We ran PET-OMAD-S (machine-learned potential) on cobalt germanide (CoGe₂) (Fm3̄m, cubic) and found that its shear modulus (VRH average) is 45.60 GPa, its VRH Young's modulus is 121.8 GPa, its elastic constant C11 is 188.8 GPa, its elastic constant C12 is 91.36 GPa, its elastic constant C44 is 43.64 GPa and its highest zone-center phonon frequency of the computed cell is 248.7 cm⁻¹. When Li₂SiSe₃ (Imm2, orthorhombic) is calculated with SevenNet-l3i5 (machine-learned potential), the shear modulus (VRH average) is 10.53 GPa, the VRH Young's modulus is 28.40 GPa, the VRH Poisson's ratio is 0.348, the longitudinal wave speed c_L in a polycrystal is 3.704 km/s, the polycrystalline shear wave velocity is 1.789 km/s and the Debye temperature (elastic) is 209.2 K. When ordered MoAs₀.₄P₀.₆ (P6̄m2, hexagonal) is calculated with PET-OMat-S (machine-learned potential), the shear modulus (VRH average) is 124.7 GPa, the VRH Young's modulus is 309.0 GPa, the elastic constant C11 is 301.1 GPa, the elastic constant C12 is 90.02 GPa, the elastic constant C13 is 154.2 GPa and the elastic constant C33 is 437.0 GPa. We ran PET-OMAD-S (machine-learned potential) on the Ti-Ag-Al compound TiAgAl (Immm, orthorhombic) and found that its shear modulus (VRH average) is 48.93 GPa, its VRH Young's modulus is 127.9 GPa, its VRH Poisson's ratio is 0.307, its longitudinal wave speed c_L in a polycrystal is 5.281 km/s, its polycrystalline shear wave velocity is 2.788 km/s and its Debye temperature (elastic) is 367.8 K. When calcium platinum oxide (Ca₃PtO₄) (I4/mmm, tetragonal) is calculated with PBEsol, the shear modulus (VRH average) is 36.04 GPa, the VRH Young's modulus is 98.17 GPa, the elastic constant C11 is 323.1 GPa, the elastic constant C12 is 154.9 GPa and the elastic constant C13 is 13.51 GPa. We ran PBEsol on calcium silver antimonide (Ca₂AgSb) (Fm3̄m, cubic) and found that its shear modulus (VRH average) is 27.86 GPa, its VRH Young's modulus is 69.52 GPa, its elastic constant C11 is 81.79 GPa, its elastic constant C12 is 28.03 GPa, its elastic constant C44 is 28.53 GPa and its VRH Poisson's ratio is 0.248. When Ga3AlSb2As2 (Amm2) is calculated with MACE-MPA-0 (machine-learned potential), the shear modulus (VRH average) is 27.94 GPa, the VRH Young's modulus is 71.36 GPa, the highest zone-center phonon frequency of the computed cell is 306.1 cm⁻¹, the excess enthalpy over a mechanical mixture of Amm2 Ga₃AlSb₄ and Amm2 Ga₃AlAs₄ is 26.05 meV atom⁻¹, the VRH Poisson's ratio is 0.277 and the hardness (Vickers, empirical estimate) is 4.218 GPa. When Al₂Cu₂NiRhHf₂ (P4̄m2, tetragonal) is calculated with PET-OMat-S (machine-learned potential), the shear modulus (VRH average) is 33.79 GPa, the VRH Young's modulus is 94.30 GPa, the elastic constant C11 is 201.4 GPa, the elastic constant C12 is 110.2 GPa, the elastic constant C13 is 138.3 GPa and the elastic constant C33 is 177.4 GPa. When Ti3TaGa2C2 (P3m1) is calculated with PET-MAD-S 1.6 (machine-learned potential), the shear modulus (VRH average) is 108.7 GPa, the VRH Young's modulus is 259.6 GPa, the elastic constant C11 is 269.9 GPa, the elastic constant C12 is 65.61 GPa, the elastic constant C13 is 78.70 GPa and the elastic constant C33 is 290.2 GPa. We ran PET-OMAD-S (machine-learned potential) on Zr2TiRh9 (P-3m1) and found that its shear modulus (VRH average) is 111.3 GPa, its VRH Young's modulus is 285.5 GPa, its elastic constant C11 is 391.1 GPa, its elastic constant C12 is 144.9 GPa, its elastic constant C13 is 122.1 GPa and its elastic constant C33 is 411.1 GPa. When the Zr-Cu-Ga compound Zr₃Cu₄Ga₂ (P6̄2m, hexagonal) is calculated with PET-MAD-S 1.6 (machine-learned potential), the shear modulus (VRH average) is 62.20 GPa, the VRH Young's modulus is 159.4 GPa, the elastic constant C11 is 193.6 GPa, the elastic constant C12 is 77.35 GPa, the elastic constant C13 is 91.60 GPa and the elastic constant C33 is 183.1 GPa. We ran SevenNet-l3i5 (machine-learned potential) on Mg2CdHgZnTe5 (Cm) and found that its shear modulus (VRH average) is 13.06 GPa, its VRH Young's modulus is 34.81 GPa, its VRH Poisson's ratio is 0.333, its longitudinal wave speed c_L in a polycrystal is 3.186 km/s, its polycrystalline shear wave velocity is 1.593 km/s and its Debye temperature (elastic) is 163.6 K. We ran PBEsol on strontium ruthenium hydride (Sr₂RuH₆) (Fm3̄m, cubic) and found that its shear modulus (VRH average) is 33.43 GPa, its VRH Young's modulus is 82.75 GPa, its elastic constant C11 is 107.3 GPa, its elastic constant C12 is 25.21 GPa and its elastic constant C44 is 29.12 GPa. When ordered In₀.₂₅Ga₀.₇₅Te₀.₇₅Se₀.₂₅ (P3m1, trigonal) is calculated with rVV10, the shear modulus (VRH average) is 13.97 GPa, the VRH Young's modulus is 35.56 GPa, the elastic constant C11 is 63.03 GPa, the elastic constant C12 is 18.04 GPa, the elastic constant C13 is 11.67 GPa and the elastic constant C33 is 35.88 GPa. When the Sr-Au compound SrAu₅ (F4̄3m, cubic) is calculated with PBEsol, the shear modulus (VRH average) is 33.47 GPa, the VRH Young's modulus is 91.53 GPa, the elastic constant C11 is 149.5 GPa, the elastic constant C12 is 97.72 GPa, the elastic constant C44 is 39.73 GPa and the VRH Poisson's ratio is 0.367. We ran PBEsol on lithium niobium osmium germanide (LiNbOsGe) (F4̄3m, cubic) and found that its shear modulus (VRH average) is 86.96 GPa, its VRH Young's modulus is 227.2 GPa, its elastic constant C11 is 262.2 GPa, its elastic constant C12 is 162.5 GPa and its elastic constant C44 is 126.2 GPa. When ordered Cd₀.₂₅Zn₀.₇₅Se₀.₂₅S₀.₅Te₀.₂₅ (Cm, monoclinic) is calculated with Stillinger-Weber (force field), the shear modulus (VRH average) is 32.96 GPa, the VRH Young's modulus is 86.52 GPa, the highest zone-center phonon frequency of the computed cell is 425.2 cm⁻¹, the excess enthalpy over a mechanical mixture of Cm CdZn₃S₃Te and Cm CdZn₃Se₃Te is 1.560 meV atom⁻¹, the VRH Poisson's ratio is 0.312 and the longitudinal wave speed c_L in a polycrystal is 4.897 km/s. We ran PET-OMat-S (machine-learned potential) on Sr2H3Br (P-3m1) and found that its shear modulus (VRH average) is 20.92 GPa, its VRH Young's modulus is 52.29 GPa, its elastic constant C11 is 69.08 GPa, its elastic constant C12 is 27.54 GPa, its elastic constant C13 is 14.14 GPa and its elastic constant C33 is 65.18 GPa. We ran PBEsol on LiSr2O6I (R-3) and found that its shear modulus (VRH average) is 18.84 GPa, its VRH Young's modulus is 52.69 GPa, its elastic constant C11 is 120.5 GPa, its elastic constant C12 is 82.34 GPa and its elastic constant C13 is 48.58 GPa. We ran PBEsol on cesium yttrium bismuth hydride (CsYBiH) (P3m1, trigonal) and found that its shear modulus (VRH average) is 5.58 GPa, its VRH Young's modulus is 14.96 GPa, its elastic constant C11 is 29.75 GPa, its elastic constant C12 is 18.72 GPa and its elastic constant C13 is 11.70 GPa. When sodium copper silver chloride (NaCu₂Ag₃Cl₆) (C2, monoclinic) is calculated with GFN1-xTB (tight binding), the shear modulus (VRH average) is 4.88 GPa, the VRH Young's modulus is 14.02 GPa, the highest zone-center phonon frequency of the computed cell is 251.4 cm⁻¹, the VRH Poisson's ratio is 0.437, the longitudinal wave speed c_L in a polycrystal is 3.354 km/s and the polycrystalline shear wave velocity is 1.122 km/s. When RbAgAu2Se2 (C2/m) is calculated with PET-OMat-S (machine-learned potential), the shear modulus (VRH average) is 4.36 GPa, the VRH Young's modulus is 11.31 GPa, the VRH Poisson's ratio is 0.297, the longitudinal wave speed c_L in a polycrystal is 1.546 km/s, the polycrystalline shear wave velocity is 0.831 km/s and the Debye temperature (elastic) is 86.42 K. We ran r2SCAN on B₂PBi (R3m, rhombohedral) and found that its shear modulus (VRH average) is 92.44 GPa, its VRH Young's modulus is 217.7 GPa, its elastic constant C11 is 239.8 GPa, its elastic constant C12 is 50.61 GPa, its elastic constant C13 is 38.13 GPa and its elastic constant C33 is 280.5 GPa. We ran PBEsol on AlAsO₄ (F4̄3m, cubic) and found that its shear modulus (VRH average) is 30.85 GPa, its VRH Young's modulus is 84.51 GPa, its elastic constant C11 is 129.4 GPa, its elastic constant C12 is 97.39 GPa, its elastic constant C44 is 47.74 GPa and its VRH Poisson's ratio is 0.370.